SnSO4, freestanding sheet, in-plane εxx = εyy = -1% | DFT-PBEsol | mean NN distance: 1.602 angstrom | height difference Δz between the highest and lowest atoms: 4.916 angstrom | d_min(Sn–first shell): 2.173 angstrom | longest Sn bond length in the first coordination shell: 2.184 angstrom
La2YAl3O9 in Cmmm, pressurized to 6 GPa | PBE0@PBE | calculated energy gap: 5.7 eV
ordered W0.5Mo0.5Te2, freestanding sheet | DFT-PBEsol (remark: without LO-TO splitting) | maximum zone-center phonon frequency (no LO-TO splitting): 287 cm-1
LiHNb2O6 in R3, at 3 GPa | DFT-PBE | orientationally averaged effective hole mass (harmonic average): 1.698 m₀
KMn2As2 in I4/mmm | DFT-PBE (remark: not the ground state) | net spin moment: 0.8 μ_B/atom
ScTaO4 in C2/m | MACE-MPA-0 (machine-learned potential) | volume per atom: 14 A^3/atom
Ti3W3Al2C4 in P-3m1 | PW91 | volume per atom: 12 A^3/atom
LaNbSe4 in I4_1/a | PET-MAD-S 1.6 (machine-learned potential) | volume per atom: 29 A^3/atom
ordered SrHf0.5Zr0.5O3 in P4/m | MACE-MPA-0+D3(BJ) (machine-learned potential) | E_form: -3.6 eV per atom
SnVS4 in P-6m2 | PBE+D3(BJ) | net spin moment: 0.1 μ_B/atom
ordered ZrVW0.5Mo0.5 in C2/m | DFT-PBE | incompressibility: 173 GPa
Li2PbSi in P6_3/mmc | DFT (r2SCAN) | E_form: 0.1 eV per atom